Calculated properties

Co-for-Al substitution at the Σ9 (221)[1-10] STGB of CsCl-type RuAl, one solute per 0.80 nm² of boundary area
functional: GGA-PBEsol
remark: not checked against measurements
energy change on moving the solute from a substitutional site in bulk RuAl to the most stable segregation site: -0.54 eV